crystal & symmetry & case & functional & result \\
\hline
Na2ScSbTe4 & P2/m & - & MACE-MPA-0 (machine-learned potential) & frequency of the lowest Γ-point optical mode (negative values denote imaginary frequencies) 39.14 1/cm \\
Cd$_2$Rh$_3$Sb & P$\bar{3}$m1 & - & HSE06 hybrid DFT & frequency of the lowest Γ-point optical mode (negative values denote imaginary frequencies) 84.45 1/cm \\
AuGaNi$_2$ & Fm$\bar{3}$m & - & HSE06 hybrid DFT & frequency of the lowest Γ-point optical mode (negative values denote imaginary frequencies) 144.4 1/cm \\
Cu2CdVS2Se2 & Fmm2 & on the lattice of Cu2CdSnS2Se2 & GGA-PBEsol & frequency of the lowest Γ-point optical mode (negative values denote imaginary frequencies) 60.46 1/cm \\
Ni$_2$PdRu & P4/mmm & - & PET-OMat-S (machine-learned potential) & frequency of the lowest Γ-point optical mode (negative values denote imaginary frequencies) 133.7 1/cm \\
Hf2GeN & P63/mmc & +2.4% biaxial strain in the (0001) plane, other dimensions held & GGA-PBEsol & frequency of the lowest Γ-point optical mode (negative values denote imaginary frequencies) 59.59 1/cm \\
Au$_2$InY$_3$ & P4/mmm & ε$_{biax}$ = +1% in the (100) plane & HSE06 hybrid DFT & frequency of the lowest Γ-point optical mode (negative values denote imaginary frequencies) 44.43 1/cm \\
AgO$_2$Sr & P4/mmm & +0.8% strain applied along the [001] axis & GGA-PBEsol & frequency of the lowest Γ-point optical mode (negative values denote imaginary frequencies) 91.72 1/cm \\
Hg$_2$MgS$_5$Zn$_2$ & Imm2 & - & GGA-PBEsol & frequency of the lowest Γ-point optical mode (negative values denote imaginary frequencies) 18.68 1/cm \\
Pb3ZnSe2Te2 & R3m & - & GGA-PBEsol & frequency of the lowest Γ-point optical mode (negative values denote imaginary frequencies) 11.64 1/cm \\
Al$_2$AsIn$_2$PSb$_2$ & Fmm2 & +1% strain applied along the [100] axis & HSE06 hybrid DFT & frequency of the lowest Γ-point optical mode (negative values denote imaginary frequencies) 65.03 1/cm \\
AuCu$_2$Ir & R3m & cell parameters taken from NiAuCu$_2$ & PET-OMat-S (machine-learned potential) & frequency of the lowest Γ-point optical mode (negative values denote imaginary frequencies) 65.74 1/cm \\
Ga$_4$N$_3$Sb & P3m1 & cell parameters taken from Ga$_4$N$_3$As & GGA-PBEsol & frequency of the lowest Γ-point optical mode (negative values denote imaginary frequencies) -42.97 1/cm \\
AsBaIrO$_6$ & P312 & - & DFT-LDA & frequency of the lowest Γ-point optical mode (negative values denote imaginary frequencies) 93.81 1/cm \\
K2FeGeTe4 & I-42m & -0.5% uniaxial strain along [001] & r2SCAN meta-GGA & frequency of the lowest Γ-point optical mode (negative values denote imaginary frequencies) -310.5 1/cm \\
GaIn$_2$P$_3$ & P3m1 & - & r2SCAN meta-GGA & frequency of the lowest Γ-point optical mode (negative values denote imaginary frequencies) 51.62 1/cm; mean κ$_{lat}$ (T = 300 K) 36.59 W m⁻¹ K⁻¹; κ$_L$ perpendicular to c at room temperature 36.90 W m⁻¹ K⁻¹; κ$_{ph}$ ∥ c at room temperature 35.97 W m⁻¹ K⁻¹; average κ$_L$ at room temperature (isotopically pure) 37.22 W m⁻¹ K⁻¹ \\
AlPtSn & F$\bar{4}$3m & - & r2SCAN meta-GGA & frequency of the lowest Γ-point optical mode (negative values denote imaginary frequencies) 166.5 1/cm \\
AsSeI & P21/m & - & DFT-LDA & frequency of the lowest Γ-point optical mode (negative values denote imaginary frequencies) 65.80 1/cm \\
Cu$_2$HgS$_4$Si & Pc & - & GGA-PBEsol & frequency of the lowest Γ-point optical mode (negative values denote imaginary frequencies) 37.84 1/cm \\
K2CuIrH6 & P-3m1 & +1% biaxial strain in the (0001) plane, other dimensions held & vdW-DF-cx & frequency of the lowest Γ-point optical mode (negative values denote imaginary frequencies) -35.32 1/cm \\
Ba2SrLa3Ca6 & I4mm & -1.5% biaxial strain in the (110) plane & GGA-PBEsol & frequency of the lowest Γ-point optical mode (negative values denote imaginary frequencies) 32.32 1/cm \\
CGe & P$\bar{6}$m2 & -3% (0001) biaxial strain, out-of-plane dimension fixed & GGA-PBEsol & frequency of the lowest Γ-point optical mode (negative values denote imaginary frequencies) 96.02 1/cm \\
ordered In$_2$S$_{0.5}$Se$_{0.5}$ & C2/m & ε$_{biax}$ = -1% in the (001) plane & PET-OMAD-S (machine-learned potential) & frequency of the lowest Γ-point optical mode (negative values denote imaginary frequencies) 30.81 1/cm \\
Rh5Ru & P4/mmm & - & GGA-PBEsol & frequency of the lowest Γ-point optical mode (negative values denote imaginary frequencies) 103.2 1/cm; phonon contribution to the basal-plane electrical resistivity at room temperature 6.360 uOhm cm; ρ$_c$ (phonon-limited, 300 K) 8.827 uOhm cm; e-ph coupling constant 0.421; average distance an electron travels between collisions at room temperature 6.426 nm \\
Sc2AlHg & Fm-3m & on the lattice of Sc2AlIn & HSE06 hybrid DFT & frequency of the lowest Γ-point optical mode (negative values denote imaginary frequencies) 112.2 1/cm \\
TiPd2 & I4/mmm & +1% uniaxial strain along [100] & DFT-LDA & frequency of the lowest Γ-point optical mode (negative values denote imaginary frequencies) 144.6 1/cm \\
ordered CdS$_{0.5}$Te$_{0.5}$ & P3m1 & - & GGA-PBEsol & frequency of the lowest Γ-point optical mode (negative values denote imaginary frequencies) 30.20 1/cm; mean κ$_{lat}$ (T = 300 K) 4.040 W m⁻¹ K⁻¹; κ$_L$ perpendicular to c at room temperature 4.333 W m⁻¹ K⁻¹; κ$_{ph}$ ∥ c at room temperature 3.452 W m⁻¹ K⁻¹; average κ$_L$ at room temperature (isotopically pure) 4.103 W m⁻¹ K⁻¹ \\
Al$_4$Pt$_2$Ru & R$\bar{3}$m & -1% strain applied along the [0001] axis & GGA-PBEsol & frequency of the lowest Γ-point optical mode (negative values denote imaginary frequencies) 92.44 1/cm \\
NZn$_2$ & Pnnm & - & HSEsol & frequency of the lowest Γ-point optical mode (negative values denote imaginary frequencies) -48.84 1/cm \\
Al$_3$GaGe$_4$Mn$_4$ & I4mm & - & GGA-PBEsol & frequency of the lowest Γ-point optical mode (negative values denote imaginary frequencies) 82.61 1/cm \\
MoSi2-type Ti$_2$Zn & I4/mmm & - & GGA-PBEsol & frequency of the lowest Γ-point optical mode (negative values denote imaginary frequencies) 191.4 1/cm \\
Hg$_4$MgSe$_4$Te$_2$Zn & Cm & 2 GPa & PET-MAD-S 1.6 (machine-learned potential) & frequency of the lowest Γ-point optical mode (negative values denote imaginary frequencies) 18.06 1/cm \\